optB86b-vdW on r²SCAN geometries predicts that a neutral Ir vacancy in IrSi in Pnma (rich limits set by the pure elements or spontaneous vacancies, ignoring other compounds) (remark: not checked against measurements) has a defect formation energy (Ir-rich) of 1.65 eV and a defect formation energy (Si-rich) of 0.36 eV.
optB88-vdW//rev-vdW-DF2 gives CH2CH2I adsorbed on Cl-precovered Ru(0001) with 5.9 Cl atoms per nm² (A = 1.02 nm²) (remark: the same calculation in rev-vdW-DF2 missed its lab check on clean surfaces) a formation energy relative to CH4(g), HI(g) and H2(g) of 0.95 eV.
optB88-vdW//rev-vdW-DF2 gives Rh(CH2CHCH2)2 adsorbed on I-precovered Rh(111) with 3.8 I atoms per nm² (A = 1.57 nm²) (remark: the same calculation in rev-vdW-DF2 missed its lab check on clean surfaces) an E_f [reference phases: Rh(s), CH4(g), H2(g)] of 5.44 eV.
r²SCAN+rVV10 predicts that a near-interfacial O_i defect in the a-Al2O3/single-layer MoS2 heterostructure (5.5 Å into the amorphous Al2O3 from interface 1, bonded to 2 Al + 1 O at charge +1, bonded to 3 Al at charge -2, Fermi level at the VBM of monolayer MoS2, against O2 molecules) (remark: one site in one model; its depth differs with its charge; not checked against measurements) has an E_f (q = -1) of 0.97 eV.
HISS predicts that interstitial O near the interface of amorphous HfO2 on amorphous InGa3Zn2O8 (0.0 Å into the amorphous HfO2 from interface 2, bonded to 2 O at charge +2, bonded to 2 Hf + 1 In + 1 Zn at charge -2, Fermi level at the VBM of amorphous InGa3Zn2O8, against O2 molecules) (remark: one site in one model; its depth differs with its charge; not checked against measurements) has an E_f (q = +2) of -1.89 eV and an E_f (q = +1) of -1.07 eV.
HSE06 predicts that interstitial C near SiO2 on the (0001)/(000-1) faces of 4H-SiC, model 3 (4.9 Å into the amorphous SiO2 from interface 1, the Si face, (0001), of 4H-SiC against SiO2, bonded to 1 O + 1 Si at charge +2, bonded to 1 O + 2 Si at charge -1, Fermi level at the VBM of 4H-SiC, against graphite) (remark: one site in one model; includes a wider rearrangement of the stack; not checked against measurements) has an E_f (q = 0) of 4.80 eV and an E_f (q = -1) of 7.45 eV.
optB88-vdW//rev-vdW-DF2 predicts that Al(N(CH3)2) adsorbed on Al/Cu-terminated θ-CuAl2(101) (remark: the same calculation in rev-vdW-DF2 missed its lab check) has a formation energy w.r.t. Al(s) + CH4(g) + NH3(g) + H2(g) of 0.74 eV.
optB88-vdW//rev-vdW-DF2 predicts that Al/Ru-terminated RuAl(110) with adsorbed NH (remark: the same calculation in rev-vdW-DF2 missed its lab check) has a formation energy referenced to gas-phase NH3 and H2 of -0.60 eV.